Simulation summary

Crystal  Symmetry  Case  Theory  Remark  Result  expt.
In4Se3S  -  sheet  SCAN  doubtful  VBM depth below vacuum 6.23 eV  -
B1 lithium fluoride  -  -  DFT-PBE  -  ε∞ (isotropic average) 2.015; static refractive index n(0) averaged over directions 1.420; birefringence Δn (ne − no) 0.000  electronic permittivity = 1.9 (table mostly at 300 K), refractive index = 1.392 (at 632.8 nm)
AlB2As3  P3m1, No. 156  -  DFT (LDA)  -  mean atomic volume 16.4 A^3/atom  -
ordered W0.5Mo0.5Al5  P312, No. 149  (0001) plane strained biaxially by -2%  MACE-MPA-0 (machine-learned potential)  -  strain energy per atom 11.30 meV atom⁻¹; average in-plane stress (tensile positive) -6.278 GPa  -